Compound	Symmetry	Case	Method	Remark	Result
Pb2Sn2S2TeSe	P4/mmm	-	DFT-LDA	-	volume 26.8 Å^3/atom
orthorhombic sodium telluride	No. 62	(010) surface, 9.6 Å slab	PBE0@PBE	-	ionisation energy 5.12 eV
orthorhombic TaWN₂	No. 25	+1% biaxial strain in the (010) plane ({11-20} of the parent hexagonal lattice)	r2SCAN meta-GGA	-	electronic density of states near the Fermi level (within about 0.4 eV) 0.389 states/eV per atom
orthorhombic NbW₃Se₈	No. 25	neutral Nb_W center (site 1 of 3), 24 atoms per supercell	rVV10	-	electronic density of states near the Fermi level (within about 0.4 eV) 0.391 states/eV per atom
orthorhombic NiCo₂Si₆	No. 71	-	GGA-PBEsol	-	a-axis lattice constant 3.765 Å; lattice parameter b 5.326 Å; unit-cell edge length c 11.28 Å; crystal density 5.064 g/cm3; nearest-neighbor distance averaged over all atoms 2.296 Å; minimum atomic pair distance r_min 2.290 Å
Sr4HfZrTi2O12	Pmm2	-	r2SCAN meta-GGA	-	volume 13.2 Å^3/atom
rhombohedral CuAlHfTiO₆	No. 146	-	HSE06 hybrid DFT	-	computed VBM–CBM gap 2.40 eV
tetragonal Ga₂AlPAs₂	No. 119	(100) surface, 7.9 Å slab	GGA-PBE	doubtful: it includes the strain energy of another functional's geometry	surface energy γ 0.65 J m⁻²
rhombohedral AlBN₂	No. 160	(112̄0) surface, 7.1 Å slab	rev-vdW-DF2	-	conduction band minimum below the vacuum level 2.97 eV
trigonal ordered Ti₀.₅Zr₀.₅SSe	No. 164	neutral V_Se center, 24 atoms per supercell	DFT-LDA	-	electronic density of states near the Fermi level (within about 0.4 eV) 0.559 states/eV per atom
Ga3PAsSb	P3m1	(11-20) surface, 4.0 Å film	DFT-LDA	-	nearest-neighbor distance averaged over all atoms 2.368 Å; distance between the top and bottom atomic planes of the slab 2.965 Å; minimum atomic pair distance r_min 2.271 Å
trigonal TiMoN₂	No. 164	(101̄0) surface, 9.8 Å slab	GGA-PBEsol	-	electronic density of states near the Fermi level (within about 0.2 eV) 0.447 states/eV per atom